Task: estimate the r2SCAN meta-GGA result for Ba2LuTaO6 (barium lutetium tantalate) (Fm-3m).
Answer: shear modulus 97 GPa and Young modulus 241 GPa

Q: What does r2SCAN+rVV10 give for Sc2(SO4)2(SeO4) (Pc)?
A: The shear modulus is 30 GPa and the Young modulus is 71 GPa.

Q: What does r2SCAN meta-GGA give for Al2Y5O2 (Imma)?
A: The shear modulus is 34 GPa and the Young modulus is 89 GPa.

Task: estimate the r2SCAN meta-GGA result for Al8CoSc2 (P4/mmm).
Answer: shear modulus 79 GPa and Young modulus 189 GPa

Q: What does r2SCAN meta-GGA give for GaCu2Sc3 (P-3m1)?
A: The shear modulus is 42 GPa and the Young modulus is 110 GPa.

Task: estimate the r2SCAN+rVV10 result for In4Sc2O9 (P-3c1).
Answer: shear modulus 73 GPa and Young modulus 193 GPa

Q: What does r2SCAN meta-GGA give for SnAl2Ga3La3O14 (P321)?
A: The shear modulus is 50 GPa and the Young modulus is 135 GPa.

Task: estimate the r2SCAN meta-GGA result for Ga2Ba3O6 (I4/mmm).
Answer: shear modulus 49 GPa and Young modulus 128 GPa

Q: What does r2SCAN+rVV10 give for AgAsS2 (R-3)?
A: The shear modulus is 16 GPa and the Young modulus is 41 GPa.

Q: What does r2SCAN+U give for W3Ca2O8 (Cm)?
A: The shear modulus is 61 GPa and the Young modulus is 161 GPa.

Task: estimate the r2SCAN+rVV10 result for Cd5Se4S (Imm2).
Answer: shear modulus 15 GPa and Young modulus 41 GPa

Q: What does r2SCAN+rVV10 give for LiBC (P63/mmc)?
A: The shear modulus is 142 GPa and the Young modulus is 328 GPa.

Q: What does r2SCAN meta-GGA give for RuCoCaO5 (P-1)?
A: The shear modulus is 56 GPa and the Young modulus is 146 GPa.

Task: estimate the r2SCAN+rVV10 result for Ta2Bi4O11 (P-1).
Answer: shear modulus 50 GPa and Young modulus 128 GPa

Q: What does r2SCAN meta-GGA give for Al3Cu2Li3 (R3m)?
A: The shear modulus is 56 GPa and the Young modulus is 135 GPa.

Q: What does r2SCAN meta-GGA give for CaMgS2 (R-3m)?
A: The shear modulus is 45 GPa and the Young modulus is 112 GPa.

Q: What does r2SCAN meta-GGA give for Nb4SnBa6O18 (R-3m)?
A: The shear modulus is 66 GPa and the Young modulus is 169 GPa.

Task: estimate the r2SCAN meta-GGA result for Cu3Mn (Pm-3m).
Answer: shear modulus 54 GPa and Young modulus 142 GPa

Q: What does r2SCAN meta-GGA give for Mg2NiGe (P21/m)?
A: The shear modulus is 38 GPa and the Young modulus is 98 GPa.

Q: What does r2SCAN+rVV10 give for Pd8Se (I4/mmm)?
A: The shear modulus is 26 GPa and the Young modulus is 74 GPa.

Q: What does r2SCAN meta-GGA give for VMg2N3 (Cmc21)?
A: The shear modulus is 58 GPa and the Young modulus is 153 GPa.

Task: estimate the r2SCAN+rVV10 result for SnGd2I2 (R-3m).
Answer: shear modulus 14 GPa and Young modulus 35 GPa

Task: estimate the r2SCAN meta-GGA result for MoPr6O12 (R-3).
Answer: shear modulus 58 GPa and Young modulus 153 GPa

Q: What does r2SCAN+rVV10 give for Hf6C5 (C2/m)?
A: The shear modulus is 169 GPa and the Young modulus is 401 GPa.

Task: estimate the r2SCAN meta-GGA result for MoGe2 (molybdenum digermanide) (Pnma).
Answer: shear modulus 125 GPa and Young modulus 301 GPa

Task: estimate the r2SCAN meta-GGA result for Pt4Pd (I4/m).
Answer: shear modulus 57 GPa and Young modulus 159 GPa

Q: What does r2SCAN+rVV10 give for Tc3NbHf2 (P4/mmm)?
A: The shear modulus is 95 GPa and the Young modulus is 250 GPa.

Task: estimate the r2SCAN meta-GGA result for Zr2Se (Pnnm).
Answer: shear modulus 60 GPa and Young modulus 155 GPa

Task: estimate the r2SCAN meta-GGA result for Nb2HfC2 (R-3m).
Answer: shear modulus 141 GPa and Young modulus 353 GPa

Q: What does r2SCAN+rVV10 give for Ta2ThO7 (C2/m)?
A: The shear modulus is 62 GPa and the Young modulus is 168 GPa.

Q: What does r2SCAN meta-GGA give for BiYCaSrO6 (P-1)?
A: The shear modulus is 68 GPa and the Young modulus is 175 GPa.

Task: estimate the r2SCAN meta-GGA result for A15 IrMo3.
Answer: shear modulus 120 GPa and Young modulus 317 GPa